First-principles data

compound; space group; case; theory; remark; result
monoclinic hafnia; P21/c, monoclinic; N–N complex (N_i–N_i), charge -1, spin 1/2, about Ci symmetry, nucleus: O with 4 Hf at 2.13 to 2.35 Å, 2.57 Å from the atom with the most spin, mean of 2 alike; DFT-HSE06; -; "isotropic hyperfine interaction with the oxygen-17 nucleus -0.55 MHz; axial component of the ¹⁷O hyperfine tensor, (A∥ − A_iso)/2 -0.48 MHz; ¹⁷O quadrupole coupling constant 0.59 MHz; EFG asymmetry parameter η 0.29; net spin within the atom's Voronoi cell 0.002 electrons"
alpha-quartz SiO2; P3221; vacancy of O, charge -1, spin 1/2, about C1 symmetry, nucleus: O with 2 Si at 1.60 to 1.61 Å, 3.79 Å from the atom with the most spin; r²SCAN on HSE06 geometries; "a lower, rearranged state exists; in a test radical the isotropic part was over 25% off the all-electron value"; "isotropic hyperfine interaction with the oxygen-17 nucleus -10.7 MHz; axial component of the ¹⁷O hyperfine tensor, (A∥ − A_iso)/2 -0.87 MHz"